| compound | space group | theory | 5d-projected electron count per Lu site in the occupied bands | 4f-projected electron count per Lu site in the occupied bands | occupied Lu 4f band center relative to the valence band maximum [eV] | 3d-projected electron count per Cu site in the occupied bands | occupied Cu 3d band center relative to the valence band maximum [eV] | 4p-projected electron count per Se site in the occupied bands |
|---|---|---|---|---|---|---|---|---|
| CaLuCuSe₂S | Cmcm | DFT (r2SCAN) | 2.1 | 14 | -4.82 | 9.7 | -2.09 | 4.9 |